First-principles data

rigid-ion Morse (force field) predicts that zinc tin oxide (ZnSnO3) (space group C2/m) has a volume per atom of 12.1 Å³/atom. DFT-r2SCAN predicts that bismuth ruthenium iron oxide (Bi2RuFeO6) (space group R3) (under biaxial strain of +3% in the (0001) plane) has a net magnetization of 0.49 μB/atom. DFT-PBE gives ZrHfO4 (space group P-4m2) (+1.2% uniaxial strain along [110]) a cell length a of 3.622 angstrom, a cell parameter along the c axis of 5.246 angstrom, a mass per unit volume of 8.053 g/cm³, an average nearest-neighbor distance ⟨dNN⟩ of 2.076 angstrom, a distance from zirconium to the closest atom in its first coordination shell of 2.081 angstrom and a longest center-to-vertex distance in the Zr coordination polyhedron of 2.081 angstrom. PBE+D3(BJ) gives zirconium titanium selenide (ZrTiSe4) (space group P2/m) a distance from selenium to the closest atom in its first coordination shell of 2.570 angstrom and a longest center-to-vertex distance in the Se coordination polyhedron of 2.664 angstrom. GFN1-xTB (tight binding) predicts that Ga6NP5 (space group C222) has a volume per atom of 20.8 Å³/atom. DFT-r2SCAN gives cubic perovskite CsHgF3 a calculated Eg (direct) of 3.596 eV. EAM (force field) gives the Fe-Pt-Ni compound FePt3Ni2 (space group Pmmm) (under biaxial strain of +1.5% in the (001) plane) a total energy per atom referenced to zero strain of 4.785 meV atom⁻¹ and a half-trace of the in-plane stress tensor (compression negative) of 4.049 GPa. DFT (LDA) predicts that ScGe2SbTe5 (space group P3m1) has a direction-averaged hole mass mh (harmonic mean) of 0.169 m_e. DFT-r2SCAN predicts that Pt2AgCu3 (space group Pm) has a DOS near EF (about ±0.2 eV) of 0.339 states/eV per atom. PET-OMat-S (machine-learned potential) gives HfZrCN (space group R3m) an E_form of -1.42 eV per atom. DFT (LDA) gives Al3PAsSb (space group P3m1) a C13 of 36.01 GPa, a C33 of 142.3 GPa, a C44 of 34.83 GPa, a Poisson's ratio (Hill) of 0.260, an empirical Vickers hardness estimate of 6.047 GPa and an aggregate compressional wave velocity VP of 5.822 km/s. MACE-MPA-0 (machine-learned potential) gives mercury zinc selenide (HgZnSe2) (space group P3m1) an E_form of -0.44 eV per atom. DFT-r2SCAN predicts that scandium tantalum niobium oxide (Sc2TaNbO8) (space group P2) (+2.25% shear deformation between [010] and [100]) (remark: doubtful) has a direction-averaged hole mass mh (harmonic mean) of 2.740 m_e. DFT-PBEsol gives barium manganese iron oxide (Ba2MnFeO6) (space group P4/mmm) a compression modulus of 159 GPa. DFT-PBE gives B6N5P (space group R3) (-2.4% biaxial strain in the (0001) plane) a direction-averaged hole mass mh (harmonic mean) of 0.764 m_e. DFT-PBE predicts that WVO4 (space group Cmmm) has a volume per atom of 10.6 Å³/atom.